First-principles data

amorphous InGaZnO4, O atom (bonded to 2 Ga and 1 Zn; 3.45 Å from the defect) at an O vacancy (charge +2; the missing O was bonded to 1 In and 2 Ga; nearest metals Ga at 1.9 Å, Ga at 2.2 Å, In at 2.3 Å, Zn at 2.8 Å and Zn at 2.9 Å) by r2SCAN (remark: such values missed their lab check; a learned potential made the glass) => ¹⁷O quadrupole coupling constant (C_Q) 4.40 MHz, asymmetry ηQ of the quadrupole coupling tensor 0.34
isolated neutral P–In diatomic system, head-on approach along the lowest potential curve found, at the stated c.m. energy by scalar-relativistic r²SCAN (remark: not checked against measurements) => closest-approach distance at 1 eV 1.869 angstrom, closest-approach distance at 3 eV 1.754 angstrom, closest-approach distance at 10 eV 1.550 angstrom, closest-approach distance at 30 eV 1.306 angstrom, closest-approach distance at 100 eV 1.024 angstrom, closest-approach distance at 300 eV 0.795 angstrom
one Rh atom on free-standing monolayer GaSe with one Se vacancy in the upper face by RPBE on r²SCAN+rVV10 geometries (remark: not checked against measurements; leaving the opening costs more) => through-sheet diffusion barrier from the deepest site 3.44 eV
CH3OH adsorbed on the Ru(0001) surface by optB88-vdW//rev-vdW-DF2 (remark: the same calculation in rev-vdW-DF2 missed its lab check) => chemisorption or physisorption energy (negative if bound) -0.78 eV, formation energy (gas-phase references: CH4, H2O, H2) 0.37 eV
SiOCH, modeled as methylated amorphous SiO2 with 2.8 Si-CH3 and 1.4 OH per nm², reaction OH* + HexSH → C6H13S* + H2O (HexSH = hexanethiol), simulation cell cross-section 1.45 nm² by HSE06-D3(BJ)//r²SCAN+rVV10 (remark: r2SCAN+rVV10 missed its lab check on barriers; one patch of a glass that a learned potential made; the slab may have a lower form) => barrier height measured from the adsorbed state 1.75 eV, saddle-point energy relative to the isolated reactants 0.76 eV
sinoite (disilicon dinitride oxide), Ta_i by HSE06 (remark: a lower state may be missing; spin-orbit coupling matters here, and is left out; less sure for a partly filled d or f shell; the host's gap may be too narrow; this method missed its lab check) => trap level Et − Ev (-2/-3) 5.96 eV, trap depth Ec − Et (-2/-3) 0.63 eV
P dopant at the coincident-lattice interphase boundary between Ru(0001) and body-centred cubic Ta(110), one impurity atom per 0.76 nm², near-coincidence match of 6:5 surface cells, in-plane rotation 19.5°, misfit accommodated by straining the tantalum 0.2% and -1.8% by PBEsol (remark: not checked against measurements; an idealized interface, with no sites tried inside the Ta) => segregation energy at the preferred site with respect to the substitutional position in bulk Ru (negative = exothermic) -1.17 eV
Mo in place of one Si atom 5.4 Å below the Sc-terminated ScSi(010) surface, axes c < a < b by RPBE on rescaled rev-vdW-DF2 geometries (remark: the same calculation in rev-vdW-DF2 missed its lab check on pure metals) => E_f(Mo_Si) with respect to solid Mo and Si 3.09 eV
gaseous MoCl3(PMe3)2, name: trichlorobis(trimethylphosphine)molybdenum by ωB97M-V//ωB97X-D3(BJ) => ground state multiplicity M 4
bare W(110), reaction Zr(NMe2)4 → C8H23N4Zr* + H* (by C-H scission; Zr(NMe2)4 = tetrakis(dimethylamido)zirconium) at a full inhibitor layer of acetic acid (bound by AcOH → C2H3O2* + ½ H2; 7.4 per nm²), less one molecule per cell,, 1.48 nm² cell by optB88-vdW//r²SCAN+rVV10 (remark: not checked against measurements; an unconfirmed saddle) => saddle-point energy relative to the isolated reactants 1.36 eV, barrier height measured from the adsorbed state 2.09 eV, transition-state energy difference between the inhibited and uninhibited surfaces (inhibited − uninhibited, each at its best site) 4.44 eV
(213) twin GB in NiSi (MnP prototype) by LAK + Landauer transport (remark: the same calculation in r2SCAN missed its lab check on pure metals' clean boundaries) => specific resistance 2.55 fΩ m², average electron reflection coefficient 60.6 %, G/A (Landauer) 0.2371 ×10¹⁵ S/m²
aqueous cleavage of the Si-O bond of Si(CH2Cl)(OH)2-OSiH3 (a cluster model of a low-k film or a silane's monolayer) by acid hydrolysis with H3O⁺, plus 3 explicit H2O, etchant conc. 1 M, proceeding associatively by PBE0-D3(BJ)/SMD//B3LYP-D4 (remark: this method missed its lab check; probably too high, as the hydronium must stay beside the bond) => largest free energy barrier at 25 °C measured from the reactants or any preceding minimum 92.5 kJ/mol, lg(k/s⁻¹) per bond from Eyring theory at 25 °C and c(etchant) = 1 mol/L -3.4
wurtzite GaN with Zn on 4.17% of the cation sites and Sn on 4.17% of the cation sites, stress-free, one quasi-random Ga44Zn2Sn2N48 cell by PBEsol (remark: the same calculation in r2SCAN+rVV10 missed its lab check) => εxx^∞ (x ⊥ c) 6.04, ε∞ parallel to c 6.25
splitting of CH3CH(CH3)NCH(O)CHNCH(CH3)CH3* into co-products CH3CH(CH3)NCHCHO* and CH3CH(CH3)N* on the (111) face of nickel by harmonic transition-state theory on RPBE//rev-vdW-DF2 => log10 of the forward rate constant in s⁻¹ at 200 °C 7.5, log10 of the forward rate constant in s⁻¹ at 300 °C 8.5, log10 of the forward rate constant in s⁻¹ at 400 °C 9.3, log10 of the backward rate constant in site⁻¹ s⁻¹ at 300 °C and unit coverages -4.2
pristine InP(110), surface P atom (bonded to 3 In, and to Si of the adsorbate; 0.3 Å below the adsorbate-free surface's top heavy atom) beside the adsorbed product of the step SiMe3(NMe2) → SiMe3* + NMe2*, coverage = 0.68/nm2 by r²SCAN ΔSCF on r²SCAN+rVV10 geometries (remark: its lab check passed, but had no case like this; the product may have lower forms) => P 2p3/2 XPS peak position on a binding-energy scale zeroed at the adsorbate-free surface's vacuum level and calibrated with one measured line 133.57 eV, P 2p3/2 core-level shift with respect to the substrate line 0.25 eV, initial-state contribution to the substrate-referenced phosphorus 2p3/2 binding-energy shift -0.04 eV, core-hole screening contribution to the P 2p3/2 BE shift relative to the substrate signal 0.29 eV
Gd(C5H5)3 crystal, molecules joined by long bonds, space group P21/c, 8 formula units per primitive cell, hypothetical packing copied from the Ho analogue by rev-vdW-DF2 => density 2.062 g cm⁻³, unique-axis cell parameter 14.147 angstrom